Calculated properties

| compound | space group | case | theory | remark | result |
|---|---|---|---|---|---|
| HfN | Fm-3m | free-standing 0.68 nm thick (100) film, 3 atomic layers, 300 K, current along [001] | r2SCAN | not checked against measurements | ballistic conductance per unit width 7.39 G₀/nm; ballistic electrical conductance divided by cross-section area 0.847 ×10¹⁵ S/m²; ballistic conductance per area normalized to the bulk value 0.791; conductivity relative to bulk at the same constant relaxation time 0.671 |
| OsAl | Pm-3m | free-standing (110) nanofilm (thickness 0.42 nm), at 300 K, for charge transport in the [001] direction in a slab of 2 atomic planes | r2SCAN | not checked against measurements | ballistic conductance per unit width 8.22 G₀/nm; ballistic electrical conductance divided by cross-section area 1.50 ×10¹⁵ S/m²; ballistic conductance per area normalized to the bulk value 1.20; conductivity relative to bulk at the same constant relaxation time 0.942 |
| Pt2Al3 | P-3m1 | free-standing 0.44 nm thick (10-10) film, 4 atomic layers, both faces Al-terminated, 300 K, current along [0001] | PBEsol on rescaled r²SCAN geometries | not checked against measurements; very sensitive to the Fermi level | ballistic conductance per unit width 0.717 G₀/nm; ballistic electrical conductance divided by cross-section area 0.127 ×10¹⁵ S/m²; ballistic conductance per area normalized to the bulk value 0.385; conductivity relative to bulk at the same constant relaxation time 0.188 |
| RuSi | Pm-3m | free-standing (110) nanofilm (thickness 1.86 nm), at 300 K, for charge transport in the [001] direction in a slab of 9 atomic planes | PBEsol + non-self-consistent spin-orbit coupling on rescaled r²SCAN geometries | not checked against measurements | conductance per unit width in the ballistic limit (Fermi energy shifted by -0.2 eV) 15.1 G₀/nm; conductance per unit width in the ballistic limit (Fermi energy shifted by -0.1 eV) 15.6 G₀/nm; conductance per unit width in the ballistic limit (Fermi energy shifted by +0.1 eV) 14.9 G₀/nm; conductance per unit width in the ballistic limit (Fermi energy shifted by +0.2 eV) 13.9 G₀/nm |
| Cu2Al3 | P-3m1 | free-standing 1.23 nm thick (11-20) film, 6 atomic layers, 300 K, current along [1-100] | PBEsol on rescaled r²SCAN geometries | not checked against measurements | conductance per unit width in the ballistic limit (Fermi energy shifted by -0.2 eV) 9.43 G₀/nm; conductance per unit width in the ballistic limit (Fermi energy shifted by -0.1 eV) 8.05 G₀/nm; conductance per unit width in the ballistic limit (Fermi energy shifted by +0.1 eV) 8.46 G₀/nm; conductance per unit width in the ballistic limit (Fermi energy shifted by +0.2 eV) 9.53 G₀/nm |
| Ru2Al3 | I4/mmm | free-standing (001) nanofilm (thickness 0.71 nm), 5 atomic layers thick, terminated on each side by Al 1.26 Å above the next Ru plane before relaxation, current in the [010] direction at 300 K | RPBE on rescaled r²SCAN geometries | not checked against measurements | ballistic conductance per unit width 4.48 G₀/nm; ballistic electrical conductance divided by cross-section area 0.480 ×10¹⁵ S/m²; ballistic conductance per area normalized to the bulk value 1.01; conductivity relative to bulk at the same constant relaxation time 1.18 |
| NiSi | Pnma | free-standing (001) nanofilm (thickness 1.11 nm), conduction along [100] at 300 K, slab of 16 atomic layers cleaved to leave Si 0.59 Å above the underlying Ni plane on each face, ordered array of 5.9 O adatoms per nm² on the upper face | r2SCAN | not checked against measurements | ballistic conductance per unit width 7.06 G₀/nm; ballistic electrical conductance divided by cross-section area 0.491 ×10¹⁵ S/m²; ballistic conductance per area normalized to the bulk value 0.759; conductivity relative to bulk at the same constant relaxation time 0.497; ballistic conductance normalized to the clean-film value in the same crystallographic direction 1.08 |
| W2N | I41/amd | free-standing 1.18 nm thick (001) film, 18 atomic layers, both faces W-terminated and cut 0.14 Å above the next N layer, 300 K, current along the less conductive in-plane <100> axis | PBEsol on rescaled r²SCAN geometries | not checked against measurements | ballistic conductance per unit width 8.91 G₀/nm; ballistic electrical conductance divided by cross-section area 0.588 ×10¹⁵ S/m²; ballistic conductance per area normalized to the bulk value 0.641; conductivity relative to bulk at the same constant relaxation time 0.451 |
| TiSi2 | Fddd | free-standing 1.24 nm thick (010) film, with a the shortest axis and c the longest, 18 atomic layers, both faces Si-terminated and cut 0.72 Å above the next Ti layer, with 4.9 N atoms/nm² adsorbed in an ordered layer on the top face, 300 K, current along [100] | r2SCAN | not checked against measurements; partly reconstructed from the ideal cut | conductance per unit width in the ballistic limit (Fermi energy shifted by -0.2 eV) 7.65 G₀/nm; conductance per unit width in the ballistic limit (Fermi energy shifted by -0.1 eV) 7.31 G₀/nm; conductance per unit width in the ballistic limit (Fermi energy shifted by +0.1 eV) 6.77 G₀/nm; conductance per unit width in the ballistic limit (Fermi energy shifted by +0.2 eV) 7.05 G₀/nm |
| AuAl2 | Fm-3m | free-standing (111) nanofilm (thickness 1.73 nm), 15 atomic layers thick, terminated on each side by Al 0.87 Å above the next Au plane before relaxation, current in the [1-21] direction at 300 K | PBEsol on rescaled r²SCAN geometries | not checked against measurements | ballistic conductance per unit width 14.1 G₀/nm; ballistic electrical conductance divided by cross-section area 0.629 ×10¹⁵ S/m²; ballistic conductance per area normalized to the bulk value 0.843; conductivity relative to bulk at the same constant relaxation time 0.694 |
| Ta2Si | I4/mcm | free-standing (101) nanofilm (thickness 1.17 nm), 18 atomic layers thick, terminated on each side by Ta 0.34 Å above the next Si plane before relaxation, current in the [010] direction at 300 K | PBEsol on rescaled r²SCAN geometries | not checked against measurements | conductance per unit width in the ballistic limit (Fermi energy shifted by -0.2 eV) 4.69 G₀/nm; conductance per unit width in the ballistic limit (Fermi energy shifted by -0.1 eV) 4.54 G₀/nm; conductance per unit width in the ballistic limit (Fermi energy shifted by +0.1 eV) 4.30 G₀/nm; conductance per unit width in the ballistic limit (Fermi energy shifted by +0.2 eV) 4.49 G₀/nm |
| NbAs | I41md | free-standing 0.68 nm thick (112) film, 6 atomic layers, unlike faces with the top one Nb-terminated, with 3.2 N atoms/nm² adsorbed in an ordered layer on the top face, 300 K, current along [11-1] | PBEsol + non-self-consistent spin-orbit coupling on rescaled r²SCAN geometries | not checked against measurements; functionals differ widely on its moments | ballistic conductance per unit width 2.27 G₀/nm; ballistic electrical conductance divided by cross-section area 0.261 ×10¹⁵ S/m²; ballistic conductance per area normalized to the bulk value 9.12; conductivity relative to bulk at the same constant relaxation time 5.26 |
| Ti | P63/mmc | free-standing (0001) nanofilm (thickness 0.7 nm), at 300 K, for charge transport in the [11-20] direction in a slab of 3 atomic planes | RPBE on rescaled r²SCAN geometries | not checked against measurements; functionals differ widely on its moments | ballistic conductance per unit width 9.48 G₀/nm; ballistic electrical conductance divided by cross-section area 1.04 ×10¹⁵ S/m²; ballistic conductance per area normalized to the bulk value 1.68; conductivity relative to bulk at the same constant relaxation time 1.43; ratio of majority-spin to total ballistic conductance 52 % |
| TaP | I41md | free-standing (001) nanofilm (thickness 0.57 nm), 4-atomic-layer asymmetric slab, ordered F adsorption on the Ta-terminated top side at 9 × 10¹⁴ atoms/cm², 300 K, conduction along the low-conductance in-plane <100> axis | RPBE on rescaled r²SCAN geometries | not checked against measurements | ballistic conductance per unit width 2.45 G₀/nm; ballistic electrical conductance divided by cross-section area 0.331 ×10¹⁵ S/m²; ballistic conductance per area normalized to the bulk value 6.56; conductivity relative to bulk at the same constant relaxation time 3.45 |
| CuAl2 | I4/mcm | free-standing 0.75 nm thick (101) film, 12 atomic layers, both faces Al-terminated and cut 0.34 Å above the next Cu layer, with 4.3 Cl atoms/nm² adsorbed in an ordered layer on the top face, 300 K, current along [1-1-1] | RPBE on rescaled r²SCAN geometries | not checked against measurements | conductance per unit width in the ballistic limit (Fermi energy shifted by -0.2 eV) 4.77 G₀/nm; conductance per unit width in the ballistic limit (Fermi energy shifted by -0.1 eV) 5.05 G₀/nm; conductance per unit width in the ballistic limit (Fermi energy shifted by +0.1 eV) 5.28 G₀/nm; conductance per unit width in the ballistic limit (Fermi energy shifted by +0.2 eV) 4.37 G₀/nm |
| OsSi | Pm-3m | free-standing (110) nanofilm (thickness 2.29 nm), at 300 K, for charge transport in the [1-10] direction in a slab of 11 atomic planes | PBEsol + non-self-consistent spin-orbit coupling on rescaled r²SCAN geometries | not checked against measurements | conductance per unit width in the ballistic limit (Fermi energy shifted by -0.2 eV) 14.4 G₀/nm; conductance per unit width in the ballistic limit (Fermi energy shifted by -0.1 eV) 12.1 G₀/nm; conductance per unit width in the ballistic limit (Fermi energy shifted by +0.1 eV) 8.80 G₀/nm; conductance per unit width in the ballistic limit (Fermi energy shifted by +0.2 eV) 8.33 G₀/nm |